Compound; Space group; Method; Remark; Highest-frequency Γ mode without LO–TO splitting [cm^-1]
LiHfIrGe; F-43m; GGA-PBEsol; without LO-TO splitting; 400